We ran vdW-DF-cx on Ta2CTe2 in P3m1 and found that its calculated band gap of a free layer is 0.00 eV.
We ran r2SCAN+D4 on triclinic Si2Te in No. 2 and found that its calculated band gap of a free layer is 0.77 eV.